First-principles data

When the gas-phase dissociative ionization e⁻ + TaCl3(OMe) → TaCl3 + OCH3⁺ (rearranged) + 2 e⁻ is calculated with ωB97M-V//ωB97X-D3(BJ) (remark: not checked against measurements; a ground state's spin is unsure; spin-contaminated), the thermochemical threshold at 0 K is 11.57 eV.

When the aqueous reaction of water with the SiGe model cluster GeH(OH)2-SiH3 that breaks the Ge–Si bond (pure water, 3 explicit water molecules added, direct reaction, no adduct formed) is calculated with ωB97M-V/SMD//B3LYP-D4 (remark: this method missed its lab check), the relative electronic energy of the pre-reactive complex (separated reactants set to zero) is -37.1 kJ mol⁻¹, the electronic energy of the first transition state relative to the separated reactants (Ge-O forms, Ge-Si breaks and H transfer) is 116.3 kJ/mol, the electronic energy of the intermediate (bond cleaved, new group on the center) relative to the separated reactants is 111.8 kJ mol⁻¹, the electronic energy of TS2 (2 H transfers) relative to the separated reactants is 119.7 kJ mol⁻¹ and the electronic energy change from the isolated reactants to the product complex is -53.7 kJ mol⁻¹.

We ran transition-state theory on rev-vdW-DF2//r²SCAN+rVV10 on pentakis(dimethylamido)tantalum adsorbed on a full inhibitor layer of butanethiol (bound by BuSH → C4H9* + S* + ½ H2; 2.7 per nm²), less one molecule per cell, on bare tungsten(110) (1.48 nm² periodic slab, gas held at 10 Pa) (remark: not checked against measurements; the inhibitors move aside, over an unknown barrier; with estimated vibrations) and found that its log10 θeq of the intact molecule at 250 °C, neglecting reactions is -6.2.

We ran HSE06 on r²SCAN geometries on an O atom (bonded to 1 Ga and 3 Zn at 1.87 to 2.08 Å) in amorphous InGaZnO4 of low density (5.53 g/cm³) (defect-free, quenched sample 1) (remark: such values missed their lab check; a learned potential made the glass) and found that its oxygen-17 quadrupolar coupling C_Q is -1.36 MHz.

We ran rev-vdW-DF2 on the reaction H2* → 2 H* on Ru(0001) precovered with 1.3 dmpd per nm² (1.59 nm² cell, dmpd: 2,4-dimethylpentadienyl) (remark: this method missed its lab check on clean surfaces' barriers; the clean surface's cell may differ in width) and found that its transition-state destabilization relative to the clean surface, both energies referenced to the gas (positive = less stable) is 0.07 eV.

We ran r²SCAN+rVV10 on the reaction GeH3SiH3(g) → GeH3* + SiH3* (dissociative adsorption; the two halves go to opposite ends of two neighbouring dimers) at whichever two nearby dimer atoms give the lowest path (bare Si and bare Si) on clean silicon (001) surface with a 2×1 reconstruction (2.36 nm² surface cell) and found that its ZPE contribution to the adsorption energy of the precursor state before reaction is 0.01 eV.

We ran r²SCAN+rVV10 on the ligand transfer F* + SiCl2(CH3)2 → Cl* + SiFCl(CH3)2, which hands Cl to a top Mg atom (originally bonded to 5 F) on MgF2(110) (1.58 nm² cell) and found that its Cl-Mg separation at the saddle point (bond formed in the reaction) is 2.62 Å, its Si-F separation at the saddle point (bond formed in the reaction) is 2.30 Å, its Si-Cl separation at the saddle point (bond broken in the reaction) is 2.24 Å and its lower-bound estimate of the imaginary harmonic frequency at the transition state is 107 cm^-1.

When a C atom (bonded to 3 H and Al; one of 2 alike) of intact adsorbed AlMe2(OiPr) on β-Si3N4(0001) with 6.0 NH2 and 6.0 NH per nm² (coverage 0.67 per nm²) is calculated with r²SCAN ΔSCF on r²SCAN+rVV10 geometries (remark: its lab check passed, but had no case like this), the C 1s XPS binding energy referred to the vacuum level of the surface before adsorption and calibrated to a single measured peak is 287.21 eV.

When the reaction In* + F* + SiBr4(g) → InBr* + SiFBr3(g) at a top In atom (originally bonded to 6 F) on InF3(01-12) (1.17 nm² cell) is calculated with rev-vdW-DF2//r²SCAN+rVV10 (remark: not checked against measurements), the energy of reaction for ligand uptake is -1.02 eV.

When HF* + * → F* + H* on Co/Si-terminated CoSi(100), with * a surface site is calculated with RPBE//rev-vdW-DF2 (remark: not checked against measurements), the energy of reaction with all species adsorbed separately is -1.00 eV.

When the reaction Si-C + HBr → Si-Br + H-C of one molecule with one Si-C bond in hydrogenated amorphous silicon carbonitride (SiCN:H) with 39% H (modelled as Si36N22C28H54) (at one 1.87 Å bond picked as typical, with the attacked Si bonded to 1 N and 3 C, and the leaving C to 2 H and 2 Si at angles of 105°, 113° and 117° to the bond) is calculated with r²SCAN+rVV10 (remark: the glass is a bond-switching model; other bonds change too; the highest of 2 saddles), the zero-point energy correction to the transition-state energy relative to the free gas and the empty glass is 0.11 eV.

We ran ωB97M-V//ωB97X-D3(BJ) on gaseous InCl2(CO) (name: carbonyldichloroindium) (remark: not checked against measurements) and found that its adiabatic electron affinity Eea is 3.24 eV.

When F on N's site in wurtzite GaN (space group P63mc) (net spin 0 μB at charge +2 and 1 μB at charge +1) is calculated with HSE06 (remark: one charge is never the lowest (negative U); one vibration describes it poorly; from an extrapolated curve; such values missed their lab check), the S (q = +1, from the q = +2 geometry) is 26.

We ran HSE06 on r²SCAN+rVV10 geometries on 2H-MoS2 (P63/mmc) with 12.5% of the Mo atoms replaced by V (2.3×10²¹ cm⁻³) (bulk layered material, ordered neutral dopants, lattice constants fixed at pristine r2SCAN+rVV10 values, SOC neglected) (remark: not checked against measurements) and found that its shift of the valence band maximum on doping, referenced to the host atomic cores is 0.365 eV, its spectral weight retained by the valence band edge is 90 %, its V character at the top of the valence band is 21 %, its EC(doped) − EC(undoped) with the host cores aligned is 0.122 eV, its unfolded spectral weight of the conduction band minimum is 97 % and its V contribution to the conduction band minimum is 7.6 %.

We ran rev-vdW-DF2 on the reaction Mo(PF2)2(PF3)* → Mo(PF2)2* + PF3* on Mo(110) (remark: the saddle is mainly another motion than the bond's breaking; a reactant or product has no intact minimum; further bonds break past the saddle) and found that its stretched Mo-F bond length in the TS geometry (bond breaking) is 2.29 Å, its ν‡ (magnitude of the imaginary frequency, fixed slab) is 159 cm^-1, its net QTAIM charge on the adsorbate in the transition state is -1.35 e and its ZPE correction to Ea,fwd is -0.01 eV.

When the step in which adsorbed TiNI2 and adsorbed H react to give adsorbed TiNI and adsorbed HI on N/Ti-terminated TiN(100) is calculated with harmonic transition-state theory on RPBE//rev-vdW-DF2 (remark: only an estimate, as no saddle converged), the lg(kf/s⁻¹) at 200 °C, site-normalised, unit coverages is -8.9, the lg(kf/s⁻¹) at 300 °C, site-normalised, unit coverages is -4.9 and the lg(kf/s⁻¹) at 400 °C, site-normalised, unit coverages is -2.0.

When an O atom (bonded to 4 Zn; 2.77 Å from the defect) at interstitial H (charge -1; as H on metal; nearest metals Zn at 1.8 Å, In at 1.9 Å, Zn at 3.0 Å, Zn at 3.1 Å and In at 3.2 Å) in amorphous mixed oxide of indium, gallium and zinc in the atomic proportions 4:2:3 is calculated with HSE06 on r²SCAN geometries (remark: such values missed their lab check; a learned potential made the glass; usually not the lowest form at this charge), the oxygen-17 quadrupolar coupling C_Q is 2.77 MHz.

When the fourth transition state in the aqueous cleavage of the Si-O bond of Si(OSiH3)2(NH2)-OSiH3 (a cluster model of silicon oxynitride) by acid hydrolysis with H3O⁺ (3 further explicit waters, etchant at 1 mol/L, associative path; at this point: Si-O breaks) is calculated with ωB97M-V/SMD//B3LYP-D4, the Wiberg bond order between the central Si and the leaving O is 0.18, the IAO charge on the central Si atom is 1.90 e and the IAO charge on the leaving O is -0.86 e.

When I⁻ production by DEA to gas-phase IrI(CO) with Ir(CO) as the neutral fragment is calculated with ωB97M-V//ωB97X-D3(BJ) (remark: not checked against measurements; a ground state's spin is unsure), the thermochemical threshold at 0 K is -0.59 eV.

We ran scalar-relativistic Hartree-Fock on an isolated neutral Ne–W atom pair (lowest state found, referenced to the free atoms) (remark: not checked against measurements) and found that its two-body interaction energy at 0.25 Å separation is 7070.1 eV, its two-body interaction energy at 0.3 Å separation is 4543.7 eV, its two-body interaction energy at 0.35 Å separation is 3013.8 eV, its two-body interaction energy at 0.4 Å separation is 2081.4 eV, its two-body interaction energy at 0.45 Å separation is 1484.8 eV and its two-body interaction energy at 0.5 Å separation is 1081.0 eV.

When a dangling bond on a Si atom back-bonded to two Si atoms and one Ge atom near the interface of nitrided SiO2 with Si0.75Ge0.25(110) pseudomorphically strained to Si (in the Si0.75Ge0.25, 1.0 Å away from interface 2) is calculated with HSE06 (remark: one site in one model; shallow levels aren't counted), the most stable defect charge state with the Fermi energy at the valence-band maximum of Si0.75Ge0.25 is 0.00 e and the q (EF at Si0.75Ge0.25 CBM) is -1 e.

We ran one-shot HSE06 on r²SCAN+rVV10 orbitals and geometries on a free-standing (112) film of 6 cation layers cut from anatase (I41/amd) TiO2 (with 3 HF taken up on each face per 29 Å² cell) (remark: not checked against measurements; these methods wrongly put other TiO2 phases below rutile) and found that its energy with respect to bulk rutile (P42/mnm) and gas-phase HF at 0 K is -373.0 meV per cation and its energy of the bulk counterpart above bulk rutile (P42/mnm) is -90.5 meV per cation.

When the N2H + N⁺ + 2e⁻ channel in the electron ionization of gas-phase HN3 (parent molecule: hydrazoic acid) is calculated with ωB97M-V//ωB97X-D3(BJ), the thermochemical threshold at 0 K is 18.89 eV.

We ran LAK on r²SCAN geometries on an O atom (bonded to 1 Ga and 2 Zn; 2.76 Å from the defect) at an O vacancy holding one H (charge -1; as H on metal; the missing O was bonded to 2 Ga and 2 Zn; nearest metals Ga at 1.5 Å, Ga at 1.6 Å, Zn at 1.9 Å, Zn at 2.4 Å and Zn at 2.9 Å) in amorphous Ga-Zn oxide (Ga:Zn = 1:1) (remark: such values missed their lab check; a learned potential made the glass; metals trap two of the electrons, and in HSE06 such forms are almost never as stable as charge +1) and found that its oxygen-17 quadrupolar coupling C_Q is 5.30 MHz.